Computed values

## amorphous In-Ga-Zn oxide (In:Ga:Zn = 3:2:1), H atom (of a hydroxyl; nearest O at 0.969 and 2.55 Å; its O has Ga at 2.04 Å (which has 5 O), In at 2.23 Å (6 O), In at 2.32 Å (6 O)) at interstitial H (charge -1; as a hydroxyl; nearest metals Ga at 2.5 Å, In at 2.7 Å, In at 2.9 Å, In at 2.9 Å and In at 3.0 Å)
r²SCAN results
remark: such values missed their lab check, which had only other elements; a learned potential made the glass; it may ionize in a larger cell; metals trap two of the electrons, and in HSE06 such forms are almost never as stable as charge +1; includes a lasting rearrangement of the glass
²H NMR quadrupolar coupling parameter C_Q: 0.292 MHz
asymmetry η_Q of the quadrupole coupling tensor: 0.05